DFT results

zirconium disilicide/gallium antimonide (001) by r²SCAN with HSE06 band edges (remark: this method failed a lab check: a barrier's change between two contacts on one III–V crystal; this method failed a lab check: a barrier's change between two nitrides or other such compounds on Si or Ge) -> electron barrier 0.369 eV, hole barrier 0.169 eV
tungsten(110)/lanthanum scandate (010) stack by r²SCAN+rVV10 with HSE06 band edges -> electron barrier 2.12 eV
P63/mmc Cr2AlC(0001) on P4/nmm SnO(001) by r²SCAN+rVV10 with HSE06 band edges (remark: this method failed a lab check: a barrier's change between two metals on one substrate) -> electron barrier -0.0634 eV, hole barrier 0.306 eV
platinum ditelluride/ML WSi2N4 contact by r²SCAN+rVV10 with HSE06 band edges (remark: this method failed a lab check: a barrier's change between two contacts, against spectra) -> electron barrier 1.38 eV, hole barrier 1.32 eV
monolayer WS2 on MoSi2(110) by r²SCAN+rVV10 with HSE06 band edges (remark: this method failed a lab check: a barrier's change between two contacts, against spectra) -> electron barrier 0.434 eV, hole barrier 1.63 eV
tetragonal PdHg(101) on tetragonal copper cadmium germanium selenide (001) by r²SCAN+rVV10 with HSE06 band edges (remark: this method failed a lab check: a barrier's change between two metals on one substrate) -> electron barrier 0.0195 eV, hole barrier 0.808 eV
Lu3Si5/AlGaAs2(001) by r²SCAN with HSE06 band edges (remark: this method failed a lab check: a barrier's change between two contacts on one III–V crystal; this method failed a lab check: a barrier's change between two nitrides or other such compounds on Si or Ge) -> electron barrier 0.386 eV, hole barrier 1.35 eV
P6/mmm HfB2(10-11) on C2/c Bi2Se3O10(110) by r²SCAN+rVV10 with HSE06 band edges (remark: this method failed a lab check: a barrier's change between two metals on one substrate) -> electron barrier 1.42 eV, hole barrier 3.27 eV
hexagonal dihafnium sulfide (10-10) on zinc-blende beryllium telluride (110) by r²SCAN+rVV10 with HSE06 band edges (remark: this method failed a lab check: a barrier's change between two metals on one substrate) -> electron barrier 1.12 eV, hole barrier 1.27 eV
tetragonal Ta2Ni(211) on cubic indium antimonide (110) by r²SCAN+rVV10 with HSE06 band edges (remark: this method failed a lab check: a barrier's change between two metals on one substrate) -> electron barrier -0.240 eV, hole barrier 0.329 eV
WC-type molybdenum phosphide (0001) on hexagonal molybdenum disulfide (0001) by r²SCAN+rVV10 with HSE06 band edges (remark: this method failed a lab check: a barrier's change between two metals on one substrate) -> electron barrier 0.570 eV, hole barrier 0.876 eV
hexagonal magnesium(0001) on hexagonal SrAs(10-10) by r²SCAN+rVV10 with HSE06 band edges (remark: this method failed a lab check: a barrier's change between two metals on one substrate) -> electron barrier -0.131 eV, hole barrier 0.702 eV
tetragonal Hf3Ge2(100) on orthorhombic InGaN2(110) [wurtzite (10-10)] by r²SCAN+rVV10 with HSE06 band edges (remark: this method failed a lab check: a barrier's change between two metals on one substrate) -> electron barrier -0.348 eV, hole barrier 1.94 eV
zinc(0001)/aluminum fluoride (01−12) stack by r²SCAN+rVV10 with HSE06 band edges -> electron barrier 1.63 eV
cubic vanadium nitride (100) on cubic cadmium sulfide (100) by r²SCAN+rVV10 with HSE06 band edges (remark: this method failed a lab check: a barrier's change between two metals on one substrate) -> electron barrier -0.118 eV, hole barrier 2.23 eV
trigonal tantalum hemicarbide (10-10) on perovskite lanthanum lutetium oxide (111) by r²SCAN+rVV10 with HSE06 band edges (remark: this method failed a lab check: a barrier's change between two metals on one substrate) -> electron barrier 2.80 eV, hole barrier 3.76 eV
scandium(0001)/ML gallium selenide contact by r²SCAN+rVV10 with HSE06 band edges (remark: the sheet didn't stay whole; this method failed a lab check: a barrier's change between two contacts, against spectra) -> electron barrier 1.55 eV, hole barrier 1.44 eV
trigonal titanium diselenide (0001) on tetragonal silver gallium selenide (101) by r²SCAN+rVV10 with HSE06 band edges (remark: this method failed a lab check: a barrier's change between two metals on one substrate) -> electron barrier 0.997 eV, hole barrier 0.392 eV
cubic cobalt disilicide (111) on trigonal silicon nitride (10-10) by r²SCAN+rVV10 with HSE06 band edges (remark: this method failed a lab check: a barrier's change between two metals on one substrate) -> electron barrier 3.68 eV, hole barrier 2.46 eV
tantalum disilicide/InGaP2(001) by r²SCAN with HSE06 band edges (remark: this method failed a lab check: a barrier's change between two contacts on one III–V crystal; this method failed a lab check: a barrier's change between two nitrides or other such compounds on Si or Ge) -> electron barrier 0.858 eV, hole barrier 0.875 eV
P63/mmc Ti(0001) on Fm-3m HfO2(110) by r²SCAN+rVV10 with HSE06 band edges (remark: this method failed a lab check: a barrier's change between two metals on one substrate) -> electron barrier 0.783 eV, hole barrier 4.65 eV
nickel monoaluminide (110)/ZrO2-terminated barium zirconate (001) stack by r²SCAN+rVV10 with HSE06 band edges -> electron barrier 1.38 eV
Pt on CdTe(110) by r²SCAN with HSE06 band edges (remark: this method failed a lab check: a barrier's change between two contacts on one III–V crystal; this method failed a lab check: a barrier's change between two nitrides or other such compounds on Si or Ge) -> electron barrier 0.121 eV, hole barrier 1.12 eV [measured: Pt on CdTe: Schottky barrier for electrons = 0.76 eV (300 K), Schottky barrier for holes = 1.03 eV]
platinum(111)/ML gallium(II) sulfide contact by r²SCAN+rVV10 with HSE06 band edges (remark: this method failed a lab check: a barrier's change between two contacts, against spectra) -> electron barrier 1.10 eV, hole barrier 2.17 eV
hexagonal scandium diboride (10-11) on rhombohedral gallium oxide (10-11), coincidence cell 3 by r²SCAN+rVV10 with HSE06 band edges (remark: this method failed a lab check: a barrier's change between two metals on one substrate) -> electron barrier -0.0491 eV, hole barrier 4.68 eV
zinc/silicon(110) by r²SCAN with HSE06 band edges -> electron barrier 0.609 eV, hole barrier 0.510 eV [measured: Zn on Si: Schottky barrier for electrons = 0.75 eV ((111) face, n-type, polycrystalline contact, C-V), Schottky barrier for holes = 0.5 eV (p-type)]
P63/mmc AuSn(10-10) on P-6c2 BaTiSi3O9(0001) by r²SCAN+rVV10 with HSE06 band edges (remark: this method failed a lab check: a barrier's change between two metals on one substrate) -> electron barrier 1.92 eV, hole barrier 3.15 eV
monoclinic Ni3Sn4(100) on trigonal calcium metaantimonate (10-12) by r²SCAN+rVV10 with HSE06 band edges (remark: this method failed a lab check: a barrier's change between two metals on one substrate) -> electron barrier 0.628 eV, hole barrier 4.18 eV
molybdenum/indium phosphide (110) by r²SCAN with HSE06 band edges (remark: this method failed a lab check: a barrier's change between two contacts on one III–V crystal; this method failed a lab check: a barrier's change between two nitrides or other such compounds on Si or Ge) -> electron barrier 0.369 eV, hole barrier 0.967 eV
Fm-3m TaN(100) on P63/mmc Zr2N2S(0001) by r²SCAN+rVV10 with HSE06 band edges (remark: this method failed a lab check: a barrier's change between two metals on one substrate) -> electron barrier -0.104 eV, hole barrier 1.54 eV
iridium oxide (110)/ML arsenene contact by r²SCAN+rVV10 with HSE06 band edges (remark: the sheet didn't stay whole; this method failed a lab check: a barrier's change between two contacts, against spectra) -> electron barrier 0.603 eV, hole barrier 1.50 eV
Pt(111) on La2SiO5(100) (X1 oxyorthosilicate structure) by r²SCAN+rVV10 with HSE06 band edges -> electron barrier 3.55 eV